RPBE//rev-vdW-DF2 predicts that CH₃CH₂OH(ads) → CH₃CH₂O(ads) + H(ads) on Mo(110) at an O precoverage of 10.7 nm⁻² (supercell area of 1.12 nm²) (remark: the layer rearranges into a lower form than its reference; the layer has a lower arrangement that the search missed) has an activation barrier for the back reaction starting from separately adsorbed products of 1.74 eV.
PBE0-D3(BJ)//ωB97X-D3(BJ) predicts that the precursor complex in the gas-phase ligand metathesis of SiH₃OCH₃ with AlH₃ giving SiH₄ and AlH₂(CH₃O) (in the singlet electronic state) (remark: not checked against measurements) has a ΔH(298 K) relative to separated reactants of -88.1 kJ/mol.
optB86b-vdW on r2SCAN geometries predicts that Pt diffusing interstitially in V₂AlC (vanadium aluminum carbide) (P6₃/mmc, hexagonal) (remark: not checked against measurements) has a migration barrier within the (001) plane of 0.28 eV, an upper bound on the 3D migration barrier of 9.59 eV and a transition-state solution energy of Pt, highest saddle, vs. elemental bulk Pt of 1.92 eV.
HSE06 predicts that one H atom captured in an O vacancy in a-InSiZnO_x (In:Si:Zn = 3:1:2) (mean over sites, Fermi level at the conduction band minimum, against ½O₂ and ½H₂) (remark: a learned potential made the glass; not checked against measurements) has a formation energy in charge state +1 of 2.95 eV.
r2SCAN ΔSCF gives the nearest metal to an H on metal at interstitial H (charge -1) in In-Ga-Zn oxide (amorphous, 1:3:6 metal atomic ratio) (remark: not checked against measurements; a learned potential made the glass; without the cell's charged background, about 0.2 eV higher per unit of positive charge; some sites include a lasting rearrangement of the glass; most sites probably have a lower form) an average Zn 2p binding energy of the 18 sites bonded to 3 O and 1 H minus the average for Zn in the defect-free film of 0.13 eV and an average Zn 2p binding energy of the 5 sites bonded to 4 O and 1 H minus the average for Zn in the defect-free film of 0.05 eV.
r2SCAN-D4/SMD//B3LYP-D4 predicts that aqueous-phase oxidation of the Ge-Ge bond of GeH₂(OH)-GeH₃ (Ge cluster model) by H₂O₂ + NH₃ (stepwise oxidation, alternative to the lowest path found, 3 added explicit waters, 1 M preassembled etchant) (remark: this method missed its lab check; ωB97M-V's barriers for Ge and SiGe are far above those from measured etch rates) has a Δ‡G at 25 °C (greatest increase from the reactants or any preceding local minimum) of 63.2 kJ/mol.
r2SCAN predicts that an In atom (bonded to 6 O at 2.07 to 2.34 Å) in amorphous In-Ga-Zn oxide (In:Ga:Zn = 3:1:1) (defect-free, quenched sample 6) (remark: such values missed their lab check, which had only other elements; a learned potential made the glass) has a nuclear quadrupole interaction constant C_Q(¹¹⁵In) of -233 MHz and an electric field gradient asymmetry parameter of 0.39.
LDA gives polar orthorhombic (Pca21) HfO₂ with La on 6.25% of the cation sites and compensating vacancies on 1.56% of the O sites (polar-phase (111) in-plane lattice, ε∥ = -2%, this phase in its lowest-energy epitaxial orientation, single quasirandom Hf₃₀La₂O₆₃ supercell) (remark: not checked against measurements) a min(apc, bpc, cpc) of 4.986 Å, an intermediate edge length of the pseudocubic cell of 5.020 Å and a longest pseudocubic lattice parameter of 5.168 Å.